HSE06 predicts that a P_i center in c-BN (charge +1) has a distance from P to B (the nearest B) of 1.88 Å and a stretching force constant between P and B (the nearest B) of 13.8 eV/Å².